{"compound": "IGZO (InGaZnO4)", "space_group": "P2/m", "system": "Mn on the Ga site, ordered cation arrangement, net magnetization 2 μB (q = +2), 3 μB (q = +1)", "method": "r2SCAN + one-dimensional multiphonon theory with HSE06 coupling", "remark": "one charge would lose its carrier to a band; such values missed their lab check badly, and real capture can be far faster", "direct multiphonon capture cross-section at 300 K (hole capture at charge +1) [cm²]": 2.1e-23}
{"compound": "4H-silicon carbide", "space_group": "P63mc", "system": "S on the Si site, at the k site of Si, total magnetic moment 1 μ_B for q = -1 and 0 μ_B for q = -2", "method": "HSE06 + one-dimensional multiphonon theory", "remark": "such values missed their lab check badly, and real capture can be far faster", "direct multiphonon capture cross-section at 300 K (electron capture at charge -1) [cm²]": 8.9e-18, "direct multiphonon capture cross-section at 150 K (electron capture at charge -1) [cm²]": 1.4e-18, "direct multiphonon capture cross-section at 450 K (electron capture at charge -1) [cm²]": 2.2e-17, "direct multiphonon capture coefficient at 300 K (electron capture at charge -1) [cm³/s]": 1.7e-10, "activation energy of the capture cross-section near 300 K (electron capture at charge -1) [eV]": 0.06}
{"compound": "monoclinic hafnium oxide", "space_group": "P21/c", "system": "Li on the Hf site, total magnetic moment 0 μB for q = -1 and 1 μB for q = -2, metastable configuration at q = -2", "method": "r2SCAN + one-dimensional multiphonon theory with HSE06 coupling", "remark": "one charge is never the lowest (negative U); the carrier changes its orbital on the way; one vibration describes it poorly; the host also self-traps holes; from an extrapolated curve; other routes probably dominate; such values missed their lab check badly, and real capture can be far faster", "direct multiphonon capture cross-section at 300 K (hole capture at charge -2) [cm²]": 7.2e-22}
{"compound": "diamond cubic Si", "space_group": "Fd-3m", "system": "interstitial Ir, net spin 0 μB at charge +1 and 1 μB at charge 0", "method": "r2SCAN + one-dimensional multiphonon theory with HSE06 coupling", "remark": "the spin is unsure; such values missed their lab check badly, and real capture can be far faster", "direct multiphonon capture cross-section at 300 K (hole capture at charge 0) [cm²]": 4.9e-14}
{"compound": "β-silicon nitride", "system": "P on the N site, on N bonded to 3 Si at 1.73 Å on average, magnetization 0 μB per cell at charge +2 and 1 μB per cell at charge +1", "method": "HISS + one-dimensional multiphonon theory with HSE06 coupling", "remark": "one charge is never the lowest (negative U); other routes probably dominate; depends on where the coupling is taken; such values missed their lab check badly, and real capture can be far faster", "direct multiphonon capture cross-section at 300 K (electron capture at charge +2) [cm²]": 1.2e-21}
{"compound": "gallium nitride (GaN)", "system": "Tc on the Ga site, total magnetization (μB): 2 for q = +2, 1 for q = +1", "method": "r2SCAN + one-dimensional multiphonon theory with HSE06 coupling", "remark": "from an extrapolated curve; other routes probably dominate; depends on where the coupling is taken; such values missed their lab check badly, and real capture can be far faster", "direct multiphonon capture cross-section at 300 K (electron capture at charge +2) [cm²]": 1.4e-16}